Computed values

- barium iron ruthenium oxide Ba5Fe2RuO10 (space group I4/mmm, No. 139): DFT-r2SCAN calculated gap between filled and empty bands at the mesh's k-points, which can be wider than the band gap (0 if under 0.1 eV) 0.00 eV
- scandium manganese tungsten oxide ScMnWO6 (space group C2/c, No. 15): PBE+U calculated gap between filled and empty bands at the mesh's k-points, which can be wider than the band gap (0 if under 0.1 eV) 1.55 eV